Calculated properties

| formula | space group | system | functional | remark | p-orbital spin population in the atom's PAW sphere [electrons] |
|---|---|---|---|---|---|
| monoclinic HfO2 | P21/c | Lu on Hf's site, charge 0, spin 1/2, about C1 symmetry, nucleus: O with 3 Hf at 2.04 to 2.20 Å, 2.69 Å from the atom with the most spin | HSE06 hybrid DFT | a lower, rearranged state exists | 0.057 |
| alpha-Al₂O₃ | R3̄c | Rh on the Al site, charge -2, spin 1, about C3 symmetry, nucleus: O with 3 Al at 1.78 to 1.91 Å and 1 Rh at 2.27 Å, 2.27 Å from the atom with the most spin, mean of 3 alike | HSE06 hybrid DFT | - | 0.045 |